LuSbO4 in I41/amd was studied in HSE06, where its shear modulus (Hill average) equals 53.19 GPa, its Young's modulus (Hill average) equals 140.7 GPa, its elastic constant C11 equals 225.3 GPa, its elastic constant C12 equals 50.27 GPa, its elastic constant C13 equals 91.70 GPa and its elastic constant C33 equals 299.2 GPa.
Within PET-OMAD-S (machine-learned potential), RhAuCu₄ in Pmmm is found to have a shear modulus (Hill average) of 46.58 GPa, a Young's modulus (Hill average) of 128.2 GPa, a Poisson's ratio (Hill average) of 0.376, a longitudinal speed of sound in a polycrystal of 4.407 km/s, a transverse speed of sound in a polycrystal of 1.965 km/s and an elastic Debye temperature of 282.9 K.